Calculated properties

dissociation of adsorbed SiH2Cl2 into SiHCl2* and H* on the Co/Si-terminated (100) surface of CoSi at an EtCp precoverage of 1.9 nm⁻², lateral cell area: 1.56 nm²; harmonic transition-state theory on optB88-vdW//rev-vdW-DF2 (remark: the same calculation in rev-vdW-DF2 missed its lab check on clean surfaces' barriers; it may split as it lands); log₁₀ of the forward rate constant k_f (s⁻¹) at 200 °C 11.0; log₁₀ of the forward rate constant k_f (s⁻¹) at 300 °C 11.4; log₁₀ of the forward rate constant k_f (s⁻¹) at 400 °C 11.7
AlClI2* → AlClI* + I* on Al/Cu-terminated η2-CuAl(001) (axes b < c < a); harmonic transition-state theory on optB88-vdW//rev-vdW-DF2 (remark: the same calculation in rev-vdW-DF2 missed its lab check on barriers); log₁₀ of the forward rate constant k_f (s⁻¹) at 200 °C 9.0; log₁₀ of the forward rate constant k_f (s⁻¹) at 300 °C 9.6; log₁₀ of the forward rate constant k_f (s⁻¹) at 400 °C 10.1; common logarithm of the rate constant of the back reaction in s⁻¹ per site, at 300 °C and unit coverages 9.6; log10 of the reaction probability per incident gas molecule at 300 °C 0.0
surface decomposition of (MeCp)* forming cyclo[C(CH2)CHCHCHCH]* + H* on Rh (100); harmonic transition-state theory on r2SCAN+rVV10//rev-vdW-DF2 (remark: the same calculation in rev-vdW-DF2 missed its lab check on barriers); log₁₀ of the forward rate constant k_f (s⁻¹) at 200 °C 10.4; log₁₀ of the forward rate constant k_f (s⁻¹) at 300 °C 10.7; log₁₀ of the forward rate constant k_f (s⁻¹) at 400 °C 11.0; common logarithm of the rate constant of the back reaction in s⁻¹ per site, at 300 °C and unit coverages 6.5
surface decomposition of CH3O* to HCHO* + H* on the Al termination of Ni2Al3(10-11); harmonic transition-state theory on RPBE//rev-vdW-DF2 (remark: the saddle is mainly another motion than the bond's breaking); log₁₀ of the forward rate constant k_f (s⁻¹) at 200 °C -2.6; log₁₀ of the forward rate constant k_f (s⁻¹) at 300 °C 0.1; log₁₀ of the forward rate constant k_f (s⁻¹) at 400 °C 2.1; common logarithm of the rate constant of the back reaction in s⁻¹ per site, at 300 °C and unit coverages 1.4
dissociation of adsorbed AlHCl into AlCl* and H* on Al-terminated ZrAl3(110) (D0₂₃ structure); harmonic transition-state theory on RPBE//rev-vdW-DF2; log₁₀ of the forward rate constant k_f (s⁻¹) at 200 °C 11.0; log₁₀ of the forward rate constant k_f (s⁻¹) at 300 °C 11.5; log₁₀ of the forward rate constant k_f (s⁻¹) at 400 °C 11.8; common logarithm of the rate constant of the back reaction in s⁻¹ per site, at 300 °C and unit coverages 11.8
the reaction Ni(CH3C(O)CHC(CH2)O)(acac)* → Ni(acac)* + CH3C(O)CHC(CH2)O* on Ni/Si-terminated NiSi(010) (axes b < a < c), acac: acetylacetonate; harmonic transition-state theory on RPBE//rev-vdW-DF2 (remark: the surface itself rearranges; a lower path, on which other bonds change too, may exist; may include a sideways shift of the top layer, which this method favours); log₁₀ of the forward rate constant k_f (s⁻¹) at 200 °C 7.9; log₁₀ of the forward rate constant k_f (s⁻¹) at 300 °C 8.2; log₁₀ of the forward rate constant k_f (s⁻¹) at 400 °C 8.3
reaction MoO2(CH3)I* + H* → MoO2I* + CH4* on the Mo(111) surface; harmonic transition-state theory on rev-vdW-DF2 (remark: this method missed its lab check on barriers); log10 of the forward rate constant in site⁻¹ s⁻¹ at 200 °C and unit coverages 3.3; log10 of the forward rate constant in site⁻¹ s⁻¹ at 300 °C and unit coverages 5.1; log10 of the forward rate constant in site⁻¹ s⁻¹ at 400 °C and unit coverages 6.4
the reaction CH2N(CH)CH2CH2N* → CHN(CH)CH2CH2N* + H* on Co/Si-terminated CoSi2(110); harmonic transition-state theory on rev-vdW-DF2 (remark: this method missed its lab check on barriers); log₁₀ of the forward rate constant k_f (s⁻¹) at 200 °C 9.4; log₁₀ of the forward rate constant k_f (s⁻¹) at 300 °C 10.2; log₁₀ of the forward rate constant k_f (s⁻¹) at 400 °C 10.8; common logarithm of the rate constant of the back reaction in s⁻¹ per site, at 300 °C and unit coverages 8.7
surface Co(CO)2 splitting into Co(CO) and CO, all adsorbed, on Al/Co-terminated CoAl(110) precovered with 5.5 AlCl per nm², lateral cell area: 0.91 nm²; harmonic transition-state theory on RPBE//rev-vdW-DF2 (remark: the layer rearranges into a higher form than its reference, and a lower one may exist; no saddle, as the path falls straight to the products); log₁₀ of the forward rate constant k_f (s⁻¹) at 200 °C 10.0; log₁₀ of the forward rate constant k_f (s⁻¹) at 300 °C 10.4; log₁₀ of the forward rate constant k_f (s⁻¹) at 400 °C 10.7
reaction Ru(cymene)(chd)* → Ru(cyclo[C(CH(CH2)(CH3))CHCHC(CH3)CHCH])(chd)* + H* on Ru(10-15) precovered with 5.9 CO per nm², 1.69 nm² cell, chd: 1,3-cyclohexadiene, cymene: p-cymene; harmonic transition-state theory on optB88-vdW//rev-vdW-DF2 (remark: the same calculation in rev-vdW-DF2 missed its lab check on clean surfaces' barriers; an adsorbate's ring lies on the surface, and has nearly left its metal; may be too fast, as any rise to the separated fragments isn't counted); log₁₀ of the forward rate constant k_f (s⁻¹) at 200 °C 3.1; log₁₀ of the forward rate constant k_f (s⁻¹) at 300 °C 4.8; log₁₀ of the forward rate constant k_f (s⁻¹) at 400 °C 6.0
SiH3OC(CH3)(CHC(CH3)(O))* → SiH2OC(CH3)(CHC(CH3)(O))* + H* on Ir(100); harmonic transition-state theory on RPBE//rev-vdW-DF2 (remark: a lower, chelated state may have been missed; it probably has a faster way to split; the saddle is mainly another motion than the bond's breaking); log₁₀ of the forward rate constant k_f (s⁻¹) at 200 °C 11.0; log₁₀ of the forward rate constant k_f (s⁻¹) at 300 °C 11.2; log₁₀ of the forward rate constant k_f (s⁻¹) at 400 °C 11.4
reaction PtCl2(CO)2* → PtCl2(CO)* + CO* on Si-terminated PtSi(011) (axes b < a < c) precovered with 5.7 Cl per nm², lateral cell area: 1.58 nm²; harmonic transition-state theory on optB88-vdW//rev-vdW-DF2 (remark: the same calculation in rev-vdW-DF2 missed its lab check on clean surfaces' barriers; the saddle has no imaginary mode on a rigid slab; the surface itself rearranges; the layer rearranges into a higher form than its reference, and a lower one may exist; may be too fast, as any rise to the separated fragments isn't counted); log₁₀ of the forward rate constant k_f (s⁻¹) at 200 °C -0.3; log₁₀ of the forward rate constant k_f (s⁻¹) at 300 °C 1.8; log₁₀ of the forward rate constant k_f (s⁻¹) at 400 °C 3.2; log10(s_r) at 300 °C, with s_r the reactive sticking coefficient without blocking by the layer -10.4
Al(CH3)ClF* → AlClF* + CH3* on Al/Ru-terminated RuAl(110); harmonic transition-state theory on RPBE//rev-vdW-DF2; log₁₀ of the forward rate constant k_f (s⁻¹) at 200 °C 10.1; log₁₀ of the forward rate constant k_f (s⁻¹) at 300 °C 10.5; log₁₀ of the forward rate constant k_f (s⁻¹) at 400 °C 10.8; common logarithm of the rate constant of the back reaction in s⁻¹ per site, at 300 °C and unit coverages 10.5; log10 of the reaction probability per incident gas molecule at 300 °C 0.0
cyclo[CCHCHCHCH]* → cyclo[CCCHCHCH]* + H* on Hf/N-terminated HfN(100); harmonic transition-state theory on r2SCAN+rVV10//rev-vdW-DF2 (remark: the same calculation in rev-vdW-DF2 missed its lab check on barriers); log₁₀ of the forward rate constant k_f (s⁻¹) at 200 °C -3.9; log₁₀ of the forward rate constant k_f (s⁻¹) at 300 °C -1.0; log₁₀ of the forward rate constant k_f (s⁻¹) at 400 °C 1.0; common logarithm of the rate constant of the back reaction in s⁻¹ per site, at 300 °C and unit coverages 2.3
the reaction CH2CCHC* → CHCCHC* + H* on Al/Cu-terminated θ-CuAl2(101); harmonic transition-state theory on RPBE//rev-vdW-DF2 (remark: the surface itself rearranges); log₁₀ of the forward rate constant k_f (s⁻¹) at 200 °C -3.5; log₁₀ of the forward rate constant k_f (s⁻¹) at 300 °C -0.7; log₁₀ of the forward rate constant k_f (s⁻¹) at 400 °C 1.4; common logarithm of the rate constant of the back reaction in s⁻¹ per site, at 300 °C and unit coverages 5.0
splitting of adsorbed SiF2 into adsorbed SiF and one fluorine adatom on the silicon-terminated (210) face of HfSi (axis lengths b < c < a); harmonic transition-state theory on r2SCAN+rVV10//rev-vdW-DF2 (remark: the same calculation in rev-vdW-DF2 missed its lab check on barriers); log₁₀ of the forward rate constant k_f (s⁻¹) at 200 °C 9.6; log₁₀ of the forward rate constant k_f (s⁻¹) at 300 °C 10.1; log₁₀ of the forward rate constant k_f (s⁻¹) at 400 °C 10.6; common logarithm of the rate constant of the back reaction in s⁻¹ per site, at 300 °C and unit coverages 10.9; log10 of the reaction probability per incident gas molecule at 300 °C 0.0
dissociative step Si2H6* → 2 SiH3* on the Si-terminated Mo3Si(110) slab precovered to 8.9 Si nm⁻², lateral cell area: 1.35 nm²; harmonic transition-state theory on optB88-vdW//rev-vdW-DF2 (remark: the same calculation in rev-vdW-DF2 missed its lab check on clean surfaces' barriers); log₁₀ of the forward rate constant k_f (s⁻¹) at 200 °C 2.3; log₁₀ of the forward rate constant k_f (s⁻¹) at 300 °C 3.8; log₁₀ of the forward rate constant k_f (s⁻¹) at 400 °C 5.0; common logarithm of the rate constant of the back reaction in s⁻¹ per site, at 300 °C and unit coverages -4.8; log10 of the reaction probability per incident gas molecule at 300 °C -6.5
surface Ni(CH2CHCH2)2 splitting into Ni(CH2CHCH2) and CH2CHCH2, all adsorbed, on Al/Ni-terminated NiAl(110) precovered with 5.3 C2H5 per nm², lateral cell area: 0.94 nm²; harmonic transition-state theory on rev-vdW-DF2 (remark: this method missed its lab check on clean surfaces' barriers; the layer has a lower arrangement that the search missed; the layer rearranges into a higher form than its reference, and a lower one may exist; may be too fast, as any rise to the separated fragments isn't counted); log₁₀ of the forward rate constant k_f (s⁻¹) at 200 °C -6.0; log₁₀ of the forward rate constant k_f (s⁻¹) at 300 °C -2.9; log₁₀ of the forward rate constant k_f (s⁻¹) at 400 °C -0.7; log10(s_r) at 300 °C, with s_r the reactive sticking coefficient without blocking by the layer -15.5
dissociation of adsorbed SiH3Cl into adsorbed SiH2Cl and H on I-covered, Si-terminated tetragonal MoSi2(112) (5.6 I nm⁻²), lateral cell area: 1.24 nm²; harmonic transition-state theory on RPBE//rev-vdW-DF2 (remark: the surface itself rearranges; the layer rearranges into a higher form than its reference, and a lower one may exist; the search may have missed a lower arrangement of the layer); log₁₀ of the forward rate constant k_f (s⁻¹) at 200 °C -12.3; log₁₀ of the forward rate constant k_f (s⁻¹) at 300 °C -8.2; log₁₀ of the forward rate constant k_f (s⁻¹) at 400 °C -5.3; log10(s_r) at 300 °C, with s_r the reactive sticking coefficient without blocking by the layer -24.1
surface step TiCl* + H* → Ti* + HCl* on Ti5Si3(0001) terminated by both Si and Ti; harmonic transition-state theory on rev-vdW-DF2 (remark: this method missed its lab check on barriers; the program warned about an electronic state; the path's real top is probably higher; probably too high; only an estimate, as no saddle converged); log10 of the forward rate constant in site⁻¹ s⁻¹ at 200 °C and unit coverages -21.8; log10 of the forward rate constant in site⁻¹ s⁻¹ at 300 °C and unit coverages -15.3; log10 of the forward rate constant in site⁻¹ s⁻¹ at 400 °C and unit coverages -10.7; common logarithm of the rate constant of the back reaction in s⁻¹ per site, at 300 °C and unit coverages 12.5
surface reaction of acac ligands with adsorbed CH3CH2OH to adsorbed Hacac and CH3CH2O on Cu(111), Hacac: acetylacetone (enol), acac: acetylacetonate; harmonic transition-state theory on RPBE//rev-vdW-DF2 (remark: a lower minimum lies just before the saddle); log10 of the forward rate constant in site⁻¹ s⁻¹ at 200 °C and unit coverages 10.7; log10 of the forward rate constant in site⁻¹ s⁻¹ at 300 °C and unit coverages 10.8; log10 of the forward rate constant in site⁻¹ s⁻¹ at 400 °C and unit coverages 10.9
reaction Ta(NH2)Cp2* + H* → Ta(NH2)(Cp)* + CpH* on N-terminated ε-TaN(10-11); harmonic transition-state theory on rev-vdW-DF2 (remark: this method missed its lab check on barriers; only an estimate, as no saddle converged); log10 of the forward rate constant in site⁻¹ s⁻¹ at 200 °C and unit coverages -6.8; log10 of the forward rate constant in site⁻¹ s⁻¹ at 300 °C and unit coverages -3.4; log10 of the forward rate constant in site⁻¹ s⁻¹ at 400 °C and unit coverages -0.9; common logarithm of the rate constant of the back reaction in s⁻¹ per site, at 300 °C and unit coverages -6.3
the reaction Ta(CH3)3Cl2* → Ta(CH3)2Cl2* + CH3* on Al-terminated Al3Ta(110) precovered with 17.9 Ta per nm², 1.4 nm² cell; harmonic transition-state theory on r2SCAN+rVV10//rev-vdW-DF2 (remark: the same calculation in rev-vdW-DF2 missed its lab check on clean surfaces' barriers; it may split as it lands; may be too fast, as any rise to the separated fragments isn't counted; DFT didn't follow the whole path; further bonds break past the saddle); log₁₀ of the forward rate constant k_f (s⁻¹) at 200 °C 9.2; log₁₀ of the forward rate constant k_f (s⁻¹) at 300 °C 9.8; log₁₀ of the forward rate constant k_f (s⁻¹) at 400 °C 10.2
SiH3SiH2* → SiH3* + SiH2* on Si-precovered (8.2 nm⁻²) Ru/Si-terminated CsCl-type RuSi(110), lateral cell area: 0.97 nm²; harmonic transition-state theory on rev-vdW-DF2 (remark: this method missed its lab check on clean surfaces' barriers; the surface itself rearranges; an adsorbed state may be short-lived); log₁₀ of the forward rate constant k_f (s⁻¹) at 200 °C 9.6; log₁₀ of the forward rate constant k_f (s⁻¹) at 300 °C 9.8; log₁₀ of the forward rate constant k_f (s⁻¹) at 400 °C 10.0